Simulation summary

| Crystal | Space group | Case | Method | Remark | Formation energy [eV] |
|---|---|---|---|---|---|
| La2Au4Ga3Si | P-4m2 | neutral N interstitial, 30-atom cell, from the pure elements | DFT-HSE06 | doubtful: it includes the strain energy of another functional's geometry | 0.24 |
| W2Mo2Ir3Pt | Pmm2, No. 25 | Pt_{Mo}⁰ center, relative to the pure elements, supercell of 32 atoms | DFT-PBEsol | - | 0.45 |
| Y3Rh2AgIn3 | P31m, No. 157 | Y_{Rh}⁰ center, relative to the pure elements, supercell of 27 atoms | DFT-HSE06 | doubtful: it includes the strain energy of another functional's geometry | 2.77 |
| Nb14WZn | P4/mmm, No. 123 | Zn_{Nb}⁰ center (site 2 of 5), relative to the pure elements, supercell of 32 atoms | DFT-HSE06 | doubtful: it includes the strain energy of another functional's geometry | -0.06 |
| ScRh4Ga3 | R-3m, No. 166 | V_{Sc}⁰ center, relative to the pure elements, supercell of 32 atoms | DFT-r2SCAN | - | 2.80 |
| Y5Zr3N8 | R-3m, No. 166 | V_{Zr}⁰ center, relative to the pure elements, supercell of 32 atoms | DFT-HSE06 | doubtful: it includes the strain energy of another functional's geometry | 5.38 |
| AlBr4 | P-1, No. 2 | Li_{i}⁰ center, relative to the pure elements, supercell of 30 atoms | rVV10 | - | -2.03 |
| RbCaCl3 | R3c | neutral Ca-on-Rb antisite, 40-atom cell, from the pure elements | DFT-HSE06 | doubtful: it includes the strain energy of another functional's geometry | 1.87 |
| In3GaPSb3 | R3m, No. 160 | V_{Sb}⁰ center (next to 4 In), relative to the pure elements, supercell of 32 atoms | DFT-PBEsol | - | 1.84 |
| Ni2P2O7 | C2/m | neutral O vacancy (site 3 of 3), 33-atom cell, from the pure elements | DFT-HSE06 | not the ground state | 4.27 |
| La2AsTe | R-3m, No. 166 | Te_{As}⁰ center, relative to the pure elements, supercell of 28 atoms | DFT-HSE06 | doubtful: it includes the strain energy of another functional's geometry | 0.11 |
| Ca2YCu2 | P4/mbm, No. 127 | O_{i}⁰ center, relative to the pure elements, supercell of 30 atoms | DFT-r2SCAN | - | -6.19 |
| Mg3InAlN4 | Cc, No. 9 | V_{N}⁰ center (next to 2 Al and 3 Mg), relative to the pure elements, supercell of 36 atoms | BEEF-vdW | doubtful: it includes the strain energy of another functional's geometry | 4.29 |
| FeAl2 | Fd-3m, No. 227 | Al_{Fe}⁰ center, 24-atom supercell, Al-rich conditions | DFT-PBEsol | - | 0.23 |
| Zr12In3Ga | P4/mmm, No. 123 | V_{In}⁰ center (site 1 of 2), relative to the pure elements, supercell of 32 atoms | PET-OMat-S (machine-learned potential) | - | 3.29 |
| Ba2GeTe5 | Cm, No. 8 | V_{Ba}⁰ center, relative to the pure elements, supercell of 32 atoms | optB88-vdW | doubtful: it includes the strain energy of another functional's geometry | 4.65 |
| Ca6Mg2N | Fm-3m, No. 225 | Ca_{i}⁰ center, relative to the pure elements, supercell of 36 atoms | DFT-r2SCAN | doubtful | 2.62 |
| Mo6SnSe8 | R-3, No. 148 | V_{Mo}⁰ center, relative to the pure elements, supercell of 30 atoms | DFT-r2SCAN | - | 2.17 |
| TiZr2TaSe8 | C2/m, No. 12 | V_{Se}⁰ center (site 4 of 4), relative to the pure elements, supercell of 24 atoms | optB88-vdW | doubtful: it includes the strain energy of another functional's geometry | 3.35 |
| Ga6Al2N5As3 | P1, No. 1 | As_{i}⁰ center, relative to the pure elements, supercell of 32 atoms | r2SCAN+SOC | doubtful: it includes the strain energy of another functional's geometry | 3.27 |
| LiTi3O6 | R3, No. 146 | V_{Ti}⁰ center (site 2 of 3), relative to the pure elements, supercell of 40 atoms | mBEEF | doubtful: it includes the strain energy of another functional's geometry | 2.25 |
| MgPt3 | I4/mmm, No. 139 | V_{Mg}⁰ center, 32-atom supercell, Mg-rich conditions | DFT-r2SCAN | - | 3.18 |
| ScHfCu | I4mm, No. 107 | Hf_{Sc}⁰ center, relative to the pure elements, supercell of 27 atoms | DFT-HSE06 | doubtful: it includes the strain energy of another functional's geometry | -0.19 |
| ScRu2P2 | I4/mmm | neutral Ru vacancy, 25-atom cell, from the pure elements | optB86b-vdW | doubtful: it includes the strain energy of another functional's geometry | 1.41 |
| ScIn2Al2N5 | Cm, No. 8 | V_{Al}⁰ center (site 2 of 2), relative to the pure elements, supercell of 30 atoms | DFT-r2SCAN | - | 7.35 |
| V2WTa2C5 | R3m, No. 160 | v_{V}⁰ center (site 2 of 2), relative to the pure elements, supercell of 40 atoms | DFT-r2SCAN | doubtful: the cells may differ in a second way, such as a distortion that only some of them made, so their differences needn't come from the stated change | 4.26 |
| Hf2CrN3 | Immm, No. 71 | B_{i}⁰ center, relative to the pure elements, supercell of 30 atoms | DFT-r2SCAN | doubtful: it includes the strain energy of another functional's geometry | 4.92 |
| Ga2AlN2As | Pm, No. 6 | As_{Ga}⁰ center (site 1 of 4), relative to the pure elements, supercell of 24 atoms | r2SCAN+D3(BJ)-ATM+SOC | - | 2.87 |
| CaCdPH | P63mc, No. 186 | V_{Cd}⁰ center, relative to the pure elements, supercell of 32 atoms | DFT-PBEsol | doubtful | 3.01 |
| Mg2Pt5Sb | Pbam, No. 55 | V_{Pt}⁰ center (site 2 of 3), relative to the pure elements, supercell of 32 atoms | DFT-PBEsol | - | 1.14 |
| HgZn2SSe2 | P3m1, No. 156 | S_{Se}⁰ center (next to 3 Hg and 1 Zn), relative to the pure elements, supercell of 24 atoms | DFT-HSE06 | - | -0.09 |
| AuAgBiSe3 | P21/m | neutral Au-on-Bi antisite, 24-atom cell, from the pure elements | DFT-HSE06 | doubtful: it includes the strain energy of another functional's geometry | 1.53 |